Simulation summary

* tetragonal BaMgAu2Ga in I-4m2: r²SCAN abs. cross section per particle volume (small sphere in water, 400–700 nm) 25 μm²/μm³, abs. cross section per particle volume (small sphere in water, 700–1350 nm) 4.6 μm²/μm³
* cubic HfCr2 in Fd-3m: r²SCAN abs. cross section per particle volume (small sphere in water, 400–700 nm) 12 μm²/μm³, abs. cross section per particle volume (small sphere in water, 700–1350 nm) 3.5 μm²/μm³
* BaAlBi2 in P4/nmm: r²SCAN+rVV10 abs. cross section per particle volume (small sphere in water, 400–700 nm) 16 μm²/μm³, abs. cross section per particle volume (small sphere in water, 700–1350 nm) 10 μm²/μm³
* tetragonal UAsSe in P4/nmm: r²SCAN abs. cross section per particle volume (small sphere in water, 400–700 nm) 18 μm²/μm³, abs. cross section per particle volume (small sphere in water, 700–1350 nm) 5.3 μm²/μm³
* cubic CaNi4Zn in F-43m: r²SCAN abs. cross section per particle volume (small sphere in water, 400–700 nm) 22 μm²/μm³, abs. cross section per particle volume (small sphere in water, 700–1350 nm) 3.8 μm²/μm³
* monoclinic La3Pt4Ga7 in C2/m: r²SCAN abs. cross section per particle volume (small sphere in water, 400–700 nm) 18 μm²/μm³, abs. cross section per particle volume (small sphere in water, 700–1350 nm) 4.2 μm²/μm³
* orthorhombic Sc6Pd5Sn in Cmmm: r²SCAN abs. cross section per particle volume (small sphere in water, 400–700 nm) 25 μm²/μm³, abs. cross section per particle volume (small sphere in water, 700–1350 nm) 8.5 μm²/μm³
* monoclinic Pd8InSb2 in C2/m: r²SCAN abs. cross section per particle volume (small sphere in water, 400–700 nm) 20 μm²/μm³, abs. cross section per particle volume (small sphere in water, 700–1350 nm) 5.3 μm²/μm³
* YMg3Ag in P21/m: r²SCAN abs. cross section per particle volume (small sphere in water, 400–700 nm) 18 μm²/μm³, abs. cross section per particle volume (small sphere in water, 700–1350 nm) 4.3 μm²/μm³
* trigonal ZrAgB in P-3m1: r²SCAN abs. cross section per particle volume (small sphere in water, 400–700 nm) 20 μm²/μm³, abs. cross section per particle volume (small sphere in water, 700–1350 nm) 4.5 μm²/μm³
* tetragonal Ba2LaFe2O7 in I4/mmm: r²SCAN+U abs. cross section per particle volume (small sphere in water, 400–700 nm) 5.4 μm²/μm³, abs. cross section per particle volume (small sphere in water, 700–1350 nm) 10 μm²/μm³
* Y2Zn16Ga in R3m: r²SCAN abs. cross section per particle volume (small sphere in water, 400–700 nm) 8.0 μm²/μm³, abs. cross section per particle volume (small sphere in water, 700–1350 nm) 3.8 μm²/μm³
* NbRuRhZn in F-43m: r²SCAN abs. cross section per particle volume (small sphere in water, 400–700 nm) 6.0 μm²/μm³, abs. cross section per particle volume (small sphere in water, 700–1350 nm) 2.9 μm²/μm³
* orthorhombic La2RhSn4 in Amm2: r²SCAN abs. cross section per particle volume (small sphere in water, 400–700 nm) 15 μm²/μm³, abs. cross section per particle volume (small sphere in water, 700–1350 nm) 6.4 μm²/μm³
* orthorhombic Ca3Ir2Si3 in Cmcm: r²SCAN abs. cross section per particle volume (small sphere in water, 400–700 nm) 23 μm²/μm³, abs. cross section per particle volume (small sphere in water, 700–1350 nm) 8.4 μm²/μm³
* monoclinic YRuGa4 in P2_1/m: r²SCAN abs. cross section per particle volume (small sphere in water, 400–700 nm) 13 μm²/μm³, abs. cross section per particle volume (small sphere in water, 700–1350 nm) 4.3 μm²/μm³
* tetragonal Rh3GeB in P4/mbm: r²SCAN abs. cross section per particle volume (small sphere in water, 400–700 nm) 13 μm²/μm³, abs. cross section per particle volume (small sphere in water, 700–1350 nm) 3.4 μm²/μm³
* tetragonal LaPd2Si3 in I4/mmm: r²SCAN abs. cross section per particle volume (small sphere in water, 400–700 nm) 19 μm²/μm³, abs. cross section per particle volume (small sphere in water, 700–1350 nm) 6.9 μm²/μm³
* orthorhombic YSc2Ni in Immm: r²SCAN abs. cross section per particle volume (small sphere in water, 400–700 nm) 21 μm²/μm³, abs. cross section per particle volume (small sphere in water, 700–1350 nm) 8.1 μm²/μm³
* rhombohedral LiSc2MgHg4 in R-3m: r²SCAN abs. cross section per particle volume (small sphere in water, 400–700 nm) 16 μm²/μm³, abs. cross section per particle volume (small sphere in water, 700–1350 nm) 6.7 μm²/μm³
* orthorhombic Ca4PdZn3 in Pmm2: r²SCAN abs. cross section per particle volume (small sphere in water, 400–700 nm) 41 μm²/μm³, abs. cross section per particle volume (small sphere in water, 700–1350 nm) 5.0 μm²/μm³
* orthorhombic NiCu2Zn2 in Cmmm: r²SCAN abs. cross section per particle volume (small sphere in water, 400–700 nm) 21 μm²/μm³, abs. cross section per particle volume (small sphere in water, 700–1350 nm) 3.5 μm²/μm³
* cubic Sr7Ca in Fm-3m: r²SCAN abs. cross section per particle volume (small sphere in water, 400–700 nm) 76 μm²/μm³, abs. cross section per particle volume (small sphere in water, 700–1350 nm) 7.7 μm²/μm³
* tetragonal SrLaRu2Si2 in P4mm: r²SCAN abs. cross section per particle volume (small sphere in water, 400–700 nm) 17 μm²/μm³, abs. cross section per particle volume (small sphere in water, 700–1350 nm) 6.5 μm²/μm³
* Sr2Ir2InSn3 in Cm: r²SCAN abs. cross section per particle volume (small sphere in water, 400–700 nm) 19 μm²/μm³, abs. cross section per particle volume (small sphere in water, 700–1350 nm) 7.3 μm²/μm³
* trigonal Ni2PtAl3 in P-3m1: r²SCAN abs. cross section per particle volume (small sphere in water, 400–700 nm) 21 μm²/μm³, abs. cross section per particle volume (small sphere in water, 700–1350 nm) 8.1 μm²/μm³
* rhombohedral Pd5Zn in R32: r²SCAN abs. cross section per particle volume (small sphere in water, 400–700 nm) 17 μm²/μm³, abs. cross section per particle volume (small sphere in water, 700–1350 nm) 4.5 μm²/μm³
* orthorhombic Y3RuZn in Fmmm: r²SCAN abs. cross section per particle volume (small sphere in water, 400–700 nm) 16 μm²/μm³, abs. cross section per particle volume (small sphere in water, 700–1350 nm) 5.8 μm²/μm³
* orthorhombic Sr3Zn4 in Cmcm: r²SCAN abs. cross section per particle volume (small sphere in water, 400–700 nm) 27 μm²/μm³, abs. cross section per particle volume (small sphere in water, 700–1350 nm) 5.6 μm²/μm³
* Mn5Si3-type Nb5Si3: r²SCAN abs. cross section per particle volume (small sphere in water, 400–700 nm) 12 μm²/μm³, abs. cross section per particle volume (small sphere in water, 700–1350 nm) 4.3 μm²/μm³
* orthorhombic BaZnGa2Sn in Imm2: r²SCAN abs. cross section per particle volume (small sphere in water, 400–700 nm) 12 μm²/μm³, abs. cross section per particle volume (small sphere in water, 700–1350 nm) 4.5 μm²/μm³
* hexagonal ScSe in P6_3/mmc: r²SCAN abs. cross section per particle volume (small sphere in water, 400–700 nm) 20 μm²/μm³, abs. cross section per particle volume (small sphere in water, 700–1350 nm) 9.5 μm²/μm³